compound	symmetry	system	method	remark	result
monoclinic SnGe<sub>2</sub>Si<sub>3</sub>N<sub>8</sub>	Pm	-	DFT-HSE06	-	calculated largest eigenvalue gap in the neighborhood of the Fermi level 4.014 eV; calculated energy of the lowest unoccupied state relative to the highest occupied state 4.014 eV
alpha-Bi2Se3	-	Al substituting for Bi, 1 in 14	r2SCAN+rVV10	-	substitution energy E<sub>sub</sub> -0.87 eV
orthorhombic SnAg<sub>2</sub>RaS<sub>4</sub>	I222	neutral tin antisite on the sulfur site (SnS), 32-atom cell, from the pure elements	DFT-HSE06	doubtful: it includes the strain energy of another functional's geometry	ΔE<sub>f</sub> 3.35 eV
TaNbW14	Cmmm	neutral W vacancy (site 3 of 6), 32-atom cell	DFT-PBEsol	-	density of states within about 0.4 eV of the Fermi energy 0.510 states/eV per atom
orthorhombic Sn<sub>3</sub>Pb<sub>5</sub>S<sub>8</sub>	Pmm2	neutral tin antisite on the lead site (SnPb) (site 1 of 4), 32-atom cell	DFT-PBEsol	-	calculated energy of the lowest unoccupied state relative to the highest occupied state 0.000 eV
tetragonal Al<sub>2</sub>Ag<sub>5</sub>	I4/mmm	(110)-oriented surface, 4.3 Å film	DFT (LDA)	doubtful	density of states within about 0.2 eV of the Fermi energy 0.504 states/eV per atom
orthorhombic Al<sub>4</sub>Ga<sub>4</sub>P<sub>5</sub>As<sub>3</sub>	Pmm2	neutral native arsenic interstitial (As<sub>i</sub>), 32-atom cell	optPBE-vdW	doubtful: the cell, or its vacuum, may be too small for this result	calculated energy of the lowest unoccupied state relative to the highest occupied state 0.000 eV
cubic Cr<sub>23</sub>C<sub>6</sub>	Fm-3m	molybdenum-for-chromium substitution (MoCr) (3-fold site), 1 in 23	PET-OMat-S (machine-learned potential)	-	substitution energy E<sub>sub</sub> 0.72 eV
tetragonal ZnIr<sub>3</sub>Fe<sub>2</sub>	P4/mmm	-	MVS	-	calculated bandgap energy 0.00 eV
tetragonal Zn<sub>2</sub>SeTe	I-42d	-	Stillinger-Weber (force field)	-	softest optical mode frequency at q = 0 (negative if unstable) 102.7 1/cm
CaPdIn5	P4/mmm	neutral Ca vacancy, 28-atom cell	r2SCAN+SOC	doubtful	density of states within about 0.4 eV of the Fermi energy 0.348 states/eV per atom
GeSb2SeTe3	Pm	-	r2SCAN+rVV10	-	mean atomic volume 29.9 A^3/atom